Calculated properties

We ran r²SCAN on ScGa5As (P4/nmm, no. 129) and found that its volume is 19 A^3/atom.
When GeSe (Cmcm, no. 63) is calculated with r2SCAN+rVV10, the ρ is 4.80 g cm⁻³, the cohesive energy is 3.59 eV per atom and the electronic density of states at the Fermi level N(E_F) is 0.073 per eV per atom. As measured, GeSe (Pnma) has a cohesive energy of 642 kJ/mol (heats of formation). As measured, GeSe (orthorhombic, Pnma) has a density of 5.6 g/cm³ (298 K).